zinc blende AlN with Zn on 12.5% of the cation sites and Ti on 12.5% of the cation sites, stress-free, one quasi-random Al36Zn6Ti6N48 cell by HSE06 on r2SCAN+rVV10 geometries (remark: this method missed its lab check) → computed band gap (counting any defect levels) 2.8 eV
interstitial H near the interface of amorphous Al2O3 on amorphous In3GaZn2O8, 0.2 Å into the amorphous Al2O3 from interface 2, bonded to 1 O at charge +1, bonded to 1 Ga at charge -1 by DFT-HSE06 (remark: one site in one model; one charge is only metastable; the H stays a proton, with its electrons on the stack's own atoms; its depth differs with its charge; this method missed its lab check; includes rebonding) → vertical level above valence band of amorphous In3GaZn2O8 (charge 0 to +1) 1.26 eV, relaxation energy after the vertical transition (charge 0 to +1) 3.44 eV, mass-weighted displacement ΔQ between the charge states (+1/0) 16.5 amu^½ Å